Computed values

formula & method & remark & std. dev. among sites of the 0/-2 transition energy level w.r.t. the VBM [eV] \\
\hline
interstitial O in amorphous In-Ga-Zn oxide (In:Ga:Zn = 3:1:2) & r2SCAN meta-GGA & a learned potential made the glass; not checked against measurements, and a related check on crystals missed & 0.11 \\